Computed values

Na3BSe3 (C2/c, No. 15); DFT-HSE06 (remark: with a line 93% as strong at 688 cm⁻¹); HSE06 frequency of the most intense IR mode: 710 cm-1